Calculated properties

K₂NaLaF₆ in P2₁/c was studied in r2SCAN + SOC, where its Eg (r2SCAN+SOC) equals 7.31 eV.

Within r2SCAN + SOC, C28H24N2O4S4 in P-1 is found to have an Eg (r2SCAN+SOC) of 1.23 eV.